Computed values

Calculations on CH3NC(CH3)NCO adsorbed on Cu(111) with rev-vdW-DF2 (remark: this method missed its lab check on binding energies) yield a ΔG_ads (harmonic approximation, 200 °C, 10 Pa) of 0.18 eV, a ΔG_ads (harmonic approximation, 300 °C, 10 Pa) of 0.47 eV and a ΔG_ads (harmonic approximation, 400 °C, 10 Pa) of 0.75 eV.
Calculations on CH3NC(CH3)NCH2 adsorbed on Co(0001) with rev-vdW-DF2 (remark: this method missed its lab check on binding energies) yield a ΔG_ads (harmonic approximation, 200 °C, 10 Pa) of -1.08 eV, a ΔG_ads (harmonic approximation, 300 °C, 10 Pa) of -0.79 eV and a ΔG_ads (harmonic approximation, 400 °C, 10 Pa) of -0.50 eV.